Simulation summary

crystal; symmetry; system; method; ρ(T = 600 K) calculated within DMFT [μΩ-cm]; paramagnetic DMFT Seebeck coefficient at 600 K [uV/K]
Fe8Al2Ge; C2/m; -; r2SCAN+DMFT at 600 K with a fixed double counting, paramagnetic, with an assumed rate for phonons; 156; -8
Fe₄Co₈Ga₃Ge; Pm-3m; double counting: fixed, bands: r2scan, kelvin: 600; r2SCAN+DMFT at 600 K with a fixed double counting, paramagnetic, with an assumed rate for phonons; 194; -25